Calculations on NbAu2Ag [P4/mmm, no. 123] with PBEsol+DMFT yield a largest lasting moment of a d shell in the paramagnet of 0.151 μB, a largest instantaneous moment of a d shell of 1.770 μB and a mass enhancement of the quasiparticles of 1.093.
With PBEsol+DMFT, we obtain for WNi3 [P63/mmc, no. 194] a largest lasting moment of a d shell in the paramagnet of 0.065 μB, a largest instantaneous moment of a d shell of 1.056 μB and a mass enhancement of the quasiparticles of 1.197.
With PBEsol+DMFT, we obtain for a cobalt dopant on a silver site (CoAg) in RbKAg2Te2 [P-3m1, no. 164] (site fraction 1/8) a largest lasting moment of a d shell in the paramagnet of 1.938 μB and a largest instantaneous moment of a d shell of 1.979 μB.
With PBEsol+DMFT, we obtain for Y3Fe4B4C3 [I4/mmm, no. 139] a largest lasting moment of a d shell in the paramagnet of 1.401 μB and a largest instantaneous moment of a d shell of 2.134 μB.
Calculations on Cr3Fe2Al6 [Immm, no. 71] with PBEsol+DMFT yield a largest lasting moment of a d shell in the paramagnet of 3.223 μB and a largest instantaneous moment of a d shell of 3.488 μB.
With PBEsol+DMFT, we obtain for the (100) surface of MnCo [Pmma, no. 51] (thickness t = 5.8 Å) a largest lasting moment of a d shell in the paramagnet of 2.176 μB and a largest instantaneous moment of a d shell of 2.875 μB.
Calculations on Ti2Mo2Se7Te [Pm, no. 6] with PBEsol+DMFT yield a largest lasting moment of a d shell in the paramagnet of 0.478 μB, a largest instantaneous moment of a d shell of 1.879 μB and a mass enhancement of the quasiparticles of 1.287.
Calculations on KBaVF6 [P3m1, no. 156] with PBEsol+DMFT yield a largest lasting moment of a d shell in the paramagnet of 1.963 μB and a largest instantaneous moment of a d shell of 2.080 μB.
Calculations on a tin dopant on a manganese site (SnMn) in Cu3Au-type MnNi3 (25% Sn doping) with PBEsol+DMFT yield a largest lasting moment of a d shell in the paramagnet of 3.464 μB and a largest instantaneous moment of a d shell of 3.641 μB.
With PBEsol+DMFT, we obtain for the (110) surface of CrRuIrGa [F-43m, no. 216] (thickness t = 4.2 Å) (remark: not the ground state) a largest lasting moment of a d shell in the paramagnet of 0.923 μB, a largest instantaneous moment of a d shell of 2.207 μB and a mass enhancement of the quasiparticles of 1.552.
Calculations on a bismuth dopant on a scandium site (BiSc) in ScCoBN [P4/nmm, no. 129] (site fraction 1/8) with PBEsol+DMFT yield a largest lasting moment of a d shell in the paramagnet of 0.132 μB and a largest instantaneous moment of a d shell of 1.409 μB.
Calculations on a cobalt dopant on a zinc site (CoZn) in chalcopyrite zinc silicon phosphide [I-42d, no. 122] (site fraction 1/8) with PBEsol+DMFT yield a largest lasting moment of a d shell in the paramagnet of 2.616 μB and a largest instantaneous moment of a d shell of 2.719 μB.
With PBEsol+DMFT, we obtain for Mo2CoNi [I4/mmm, no. 139] a largest lasting moment of a d shell in the paramagnet of 0.487 μB and a largest instantaneous moment of a d shell of 1.760 μB.
Calculations on MgNbCo2 [P4/mmm, no. 123] with PBEsol+DMFT yield a largest lasting moment of a d shell in the paramagnet of 0.333 μB, a largest instantaneous moment of a d shell of 1.735 μB and a mass enhancement of the quasiparticles of 1.589.
Calculations on neutral interstitial oxygen (O_i) in HfFe2B2 [I4/mmm, no. 139] (supercell of 40 atoms) with PBEsol+DMFT yield a largest lasting moment of a d shell in the paramagnet of 1.057 μB and a largest instantaneous moment of a d shell of 1.987 μB.
Calculations on Ta2WMoN4 [P2/m, no. 10] with PBEsol+DMFT yield a largest lasting moment of a d shell in the paramagnet of 0.125 μB and a largest instantaneous moment of a d shell of 1.637 μB.
Calculations on Fe6B2Ge [Immm, no. 71] with PBEsol+DMFT yield a largest lasting moment of a d shell in the paramagnet of 1.089 μB and a largest instantaneous moment of a d shell of 2.012 μB.
With PBEsol+DMFT, we obtain for Pd substituting for Hf in Hf2Ge [I4/mcm] (1 in 16) a largest lasting moment of a d shell in the paramagnet of 0.027 μB and a largest instantaneous moment of a d shell of 0.816 μB.
Calculations on an indium dopant on an yttrium site (InY) in Y2MnS4 [I41/amd, no. 141] (site fraction 1/8) with PBEsol+DMFT yield a largest lasting moment of a d shell in the paramagnet of 4.785 μB and a largest instantaneous moment of a d shell of 4.808 μB.
With PBEsol+DMFT, we obtain for the (100) surface of MnB [Cmcm] (4.4 Å film) a largest lasting moment of a d shell in the paramagnet of 3.299 μB and a largest instantaneous moment of a d shell of 3.515 μB.
With PBEsol+DMFT, we obtain for Nb2MoWO10 [P-4m2, no. 115] a largest lasting moment of a d shell in the paramagnet of 0.814 μB and a largest instantaneous moment of a d shell of 1.693 μB.
Calculations on B2 CoFe [Pm-3m] with PBEsol+DMFT yield a largest lasting moment of a d shell in the paramagnet of 2.312 μB and a largest instantaneous moment of a d shell of 2.617 μB.
With PBEsol+DMFT, we obtain for a neutral iron-on-platinum antisite defect (FePt) in Fe4RhPt [F-43m, no. 216] (supercell of 24 atoms) a largest lasting moment of a d shell in the paramagnet of 2.695 μB and a largest instantaneous moment of a d shell of 2.895 μB.
Calculations on a phosphorus dopant on a boron site (PB) (3-fold site) in TaMn2B4 [Immm, no. 71] (site fraction 1/20) with PBEsol+DMFT yield a largest lasting moment of a d shell in the paramagnet of 1.737 μB and a largest instantaneous moment of a d shell of 2.451 μB.
With PBEsol+DMFT, we obtain for KFeAs [P4/nmm, no. 129] a largest lasting moment of a d shell in the paramagnet of 0.637 μB, a largest instantaneous moment of a d shell of 1.888 μB and a mass enhancement of the quasiparticles of 1.698.
Calculations on A15 V3Al with PBEsol+DMFT yield a largest lasting moment of a d shell in the paramagnet of 0.462 μB, a largest instantaneous moment of a d shell of 1.947 μB and a mass enhancement of the quasiparticles of 1.420.
With PBEsol+DMFT, we obtain for a carbon dopant on an oxygen site (C_O) (site 1 of 3) in B-vanadium pentoxide (5% C doping) a largest lasting moment of a d shell in the paramagnet of 0.216 μB and a largest instantaneous moment of a d shell of 1.527 μB.
Calculations on the (100) surface of TlNi3O6 [C2/m, no. 12] (thickness t = 9.4 Å) with PBEsol+DMFT yield a largest lasting moment of a d shell in the paramagnet of 0.924 μB and a largest instantaneous moment of a d shell of 1.366 μB.
Calculations on a manganese dopant on a chromium site (MnCr) in Zr3CrAl2C2 [P3m1, no. 156] (site fraction 1/4) with PBEsol+DMFT yield a largest lasting moment of a d shell in the paramagnet of 1.904 μB and a largest instantaneous moment of a d shell of 2.630 μB.
Calculations on a neutral gallium-site vacancy (VGa) in Cr2GaSe4 [Fd-3m, no. 227] (supercell of 28 atoms) with PBEsol+DMFT yield a largest lasting moment of a d shell in the paramagnet of 3.289 μB and a largest instantaneous moment of a d shell of 3.501 μB.
Calculations on a neutral platinum-site vacancy (VPt) (site 4 of 4) in Mn2Pt9Sn [P4/mmm, no. 123] (supercell of 24 atoms) with PBEsol+DMFT yield a largest lasting moment of a d shell in the paramagnet of 3.995 μB and a largest instantaneous moment of a d shell of 4.092 μB.
With PBEsol+DMFT, we obtain for a neutral manganese-site vacancy (VMn) in Mn2AlSi [P4/mmm, no. 123] (supercell of 32 atoms) (remark: doubtful: the result may owe much to the strain of another method's geometry) a largest lasting moment of a d shell in the paramagnet of 2.262 μB and a largest instantaneous moment of a d shell of 2.732 μB.